Calculated properties

Task: estimate the HSE result for a thin film exposing the (10-11) face of AgCu₂Sn₄ (roughly 7 angstroms thick, using the ordered phase's crystallographic axes).
Answer: density of states within about 0.2 eV of the Fermi level 0.314 states/eV per atom

Q: What does LDA+SOC give for a (101) film of TaIr (about 11 Å thick ({210} on the underlying cubic axes), with Pd for the outermost Ir)?
A: The density of states within about 0.2 eV of the Fermi level is 0.899 states/eV per atom.

Q: What does HSE give for the (11-20) surface of SrAu3 [R-3m] (11.7 Å film)?
A: The density of states within about 0.2 eV of the Fermi level is 0.291 states/eV per atom.

Task: estimate the GGA-PBEsol result for a thin film exposing the (11-20) face of La₂Rh (thickness ≈ 8 Å, Y substituted for the outermost La).
Answer: density of states within about 0.2 eV of the Fermi level 1.107 states/eV per atom

Q: What does HSE give for the (110) surface of Ti5Pt4Pd [P4/mmm] (5.9 Å film)?
A: The density of states within about 0.2 eV of the Fermi level is 0.742 states/eV per atom.

Task: estimate the r²SCAN result for a (10-10) film of AuGa (about 10 Å thick, with In for the outermost Ga).
Answer: density of states within about 0.2 eV of the Fermi level 0.384 states/eV per atom

Task: estimate the HSE result for a thin film exposing the (0001) face of Li₂NiO₂ (thickness ≈ 10 Å, Ag substituted for the outermost Li).
Answer: density of states within about 0.2 eV of the Fermi level 0.138 states/eV per atom, spin polarisation near the Fermi level 75.37 % and largest spin moment on one atom 1.652 μB

Task: estimate the vdW-DF-C09 result for a nanosheet of LaBr₂ [R3m] (1L).
Answer: density of states within about 0.2 eV of the Fermi level 1.424 states/eV per atom

Task: estimate the SG4 result for the Ta₂W₃Mo₄(11-20) surface [P-3m1] (film thickness 8.9 Å).
Answer: density of states within about 0.2 eV of the Fermi level 0.719 states/eV per atom

Q: What does GGA-PBEsol give for the (10-11) surface of Co2AgSn4 [R-3m] (3.6 Å film) (remark: doubtful)?
A: The density of states within about 0.2 eV of the Fermi level is 0.867 states/eV per atom.

Q: What does optB88-vdW give for the Sc₂HfIr₂(11-20) surface [P-3m1] (film thickness 8.9 Å)?
A: The density of states within about 0.2 eV of the Fermi level is 0.845 states/eV per atom.

Q: What does GGA-PBEsol give for the DyWB₄(010) surface [Pbam] (film thickness 5.8 Å)?
A: The density of states within about 0.2 eV of the Fermi level is 1.182 states/eV per atom, the spin polarisation near the Fermi level is -60.99 % and the largest spin moment on one atom is 4.747 μB.

Q: What does HSE give for YbCuBi [P63mc] (remark: doubtful)?
A: The density of states within about 0.2 eV of the Fermi level is 0.049 states/eV per atom.

Q: What does r²SCAN give for Mg₃IrAu₂ [P4/mmm]?
A: The density of states within about 0.2 eV of the Fermi level is 0.260 states/eV per atom.

Task: estimate the r²SCAN+rVV10 result for the Ir₄Co₅(110) surface [I4/mmm] (film thickness 11.0 Å).
Answer: density of states within about 0.2 eV of the Fermi level 1.091 states/eV per atom, spin polarisation near the Fermi level -23.73 % and largest spin moment on one atom 2.112 μB

Task: estimate the r²SCAN result for Pd₂Cu₂InSn [I4mm].
Answer: density of states within about 0.2 eV of the Fermi level 0.430 states/eV per atom

Q: What does LDA give for the CrB-type YSi(001) surface [Cmcm] (film thickness 17.1 Å)?
A: The density of states within about 0.2 eV of the Fermi level is 0.605 states/eV per atom.

Q: What does r²SCAN give for the Ti₂In(11-20) surface [P6₃/mmc] (film thickness 9.4 Å)?
A: The density of states within about 0.2 eV of the Fermi level is 1.366 states/eV per atom.

Q: What does vdW-DF-cx give for the (001) surface of Sr3Cu2Sn4 [C2/m] (9.1 Å film)?
A: The density of states within about 0.2 eV of the Fermi level is 0.332 states/eV per atom.

Q: What does GGA-PBEsol give for YbCuAs₂ [P4/nmm]?
A: The density of states within about 0.2 eV of the Fermi level is 1.015 states/eV per atom.

Task: estimate the HISS result for the Ba₂La₄As₃N₂(101) surface [I4/mmm] (film thickness 9.5 Å).
Answer: density of states within about 0.2 eV of the Fermi level 0.454 states/eV per atom

Q: What does r²SCAN+D3(BJ)-ATM give for the ZrCuGa(11-20) surface [P-6m2] (film thickness 10.4 Å)?
A: The density of states within about 0.2 eV of the Fermi level is 0.609 states/eV per atom.

Q: What does GGA-PBEsol give for the TiNi₂Al₅(100) surface [I4/mmm] (film thickness 3.9 Å)?
A: The density of states within about 0.2 eV of the Fermi level is 0.831 states/eV per atom.

Task: estimate the GAM result for the CaNi₄Sn₆(001) surface [I-42m] (film thickness 14.0 Å).
Answer: density of states within about 0.2 eV of the Fermi level 0.435 states/eV per atom

Q: What does HISS give for the (110) surface of TaMo8 [I4/mmm] (20.0 Å film)?
A: The density of states within about 0.2 eV of the Fermi level is 0.483 states/eV per atom.

Q: What does r²SCAN+rVV10 give for the NiAuIn₄(101) surface [P4/mmm] (film thickness 11.0 Å)?
A: The density of states within about 0.2 eV of the Fermi level is 0.534 states/eV per atom.

Q: What does HSE give for the FePt₂Zn(110) surface [P4/mmm] (film thickness 9.8 Å)?
A: The density of states within about 0.2 eV of the Fermi level is 0.294 states/eV per atom, the spin polarisation near the Fermi level is -31.79 % and the largest spin moment on one atom is 3.705 μB.

Task: estimate the LDA result for FeNi₅ [P4/mmm].
Answer: density of states within about 0.2 eV of the Fermi level 1.273 states/eV per atom, spin polarisation near the Fermi level -74.11 % and largest spin moment on one atom 2.696 μB

Task: estimate the LDA result for the IrIn₂O₆(001) surface [Pnnm] (film thickness 17.4 Å).
Answer: density of states within about 0.2 eV of the Fermi level 0.603 states/eV per atom

Q: What does GGA-PBEsol give for the CoNi₂Zn(110) surface [P4/mmm] (film thickness 5.3 Å)?
A: The density of states within about 0.2 eV of the Fermi level is 1.091 states/eV per atom, the spin polarisation near the Fermi level is -61.11 % and the largest spin moment on one atom is 1.928 μB.

Task: estimate the HISS result for a thin film exposing the (100) face of Mg₂Ru₂Sn (roughly 10 angstroms thick, using the ordered phase's crystallographic axes) (remark: doubtful: the cells may be in different spin or electronic states, so their differences needn't come from the stated change).
Answer: density of states within about 0.2 eV of the Fermi level 0.402 states/eV per atom

Task: estimate the r²SCAN result for the (11-20) surface of SrMgPd4Sn2 [R-3m] (11.3 Å film) (remark: doubtful).
Answer: density of states within about 0.2 eV of the Fermi level 0.447 states/eV per atom